DFT results

## bare Cu(111) versus amorphous SiO2 with 4.1 OH per nm², initial uptake of methoxo(methyl)bis(methylcyclopentadienyl)hafnium after the inhibitor acetylacetone (enol) (100 Pa; a layer with a one-molecule gap in each cell wherever it stays), precursor at 10 Pa
transition-state theory on rev-vdW-DF2//r2SCAN+rVV10 (no better than guessing on published processes) results
remark: this method missed its lab check on sticking probabilities; first steps on ideal surfaces, not a film's selectivity; one patch of a glass that a learned potential made; the limits are for a further step that takes 1 s or no time; the reference surface relaxed to a lower form; the slab has a lower form; this approach missed its lab check on selectivity; uptake on Cu(111) is rough
log10 uptake-rate ratio, Cu(111) over SiO₂, at 150 °C (lower bound): -11.7
log10 uptake-rate ratio, Cu(111) over SiO₂, at 250 °C (lower bound): -10.0
log10 uptake-rate ratio, Cu(111) over SiO₂, at 350 °C (lower bound): -8.3
upper limit of log10(R_Cu(111)/R_SiO₂) for uptake at 150 °C: -3.4
upper limit of log10(R_Cu(111)/R_SiO₂) for uptake at 250 °C: -3.3
upper limit of log10(R_Cu(111)/R_SiO₂) for uptake at 350 °C: -2.7